According to B3LYP, POCl3 (Pmn21) (at 1.5 GPa) has a calculated band gap of 6.69 eV. According to DFT-PBEsol, Ba2PtNiS6 (Fm-3m) (at 3 GPa) has a density of states within about 0.2 eV of the Fermi level of 1.050 states/eV per atom. According to PET-OMAD-S (machine-learned potential), Cd$_{3}$Se$_{4}$Sn$_{3}$Te$_{2}$ (C2/m) has a volume of 25.8 Å³ per atom. According to SevenNet-0 (machine-learned potential), Hf$_{2}$N$_{5}$Si$_{3}$ (I4/mmm) has a lowest optical phonon at the zone centre (negative if imaginary) of -431.6 cm⁻¹.